Simulation summary

* α-Al2O3 (space group R-3c), La on Al's site next to Mg on Al's site, charge 0, spin 1/2, about C1 symmetry, nucleus: O with 4 Al at 1.85 to 1.98 Å, 2.58 Å from the atom with the most spin: PBEsol on HSE06 geometries isotropic ¹⁷O hyperfine coupling a -1.97 MHz, axial ¹⁷O hyperfine coupling b (A∥ = a + 2b) -5.28 MHz, quadrupole coupling eQVzz/h of ¹⁷O 2.07 MHz, net spin on the atom (in its Voronoi cell) 0.031 electrons
* monoclinic hafnium(IV) oxide, nearest-neighbor Sn_Hf–Y_Hf pair, charge +1, spin 1, about C1 symmetry, nucleus: O with 3 Hf at 2.15 to 2.20 Å and 1 O at 2.25 Å, 4.55 Å from the atom with the most spin: PBEsol on HSE06 geometries isotropic ¹⁷O hyperfine coupling a -16.1 MHz, axial ¹⁷O hyperfine coupling b (A∥ = a + 2b) -36.4 MHz, quadrupole coupling eQVzz/h of ¹⁷O -6.84 MHz, net spin on the atom (in its Voronoi cell) 0.468 electrons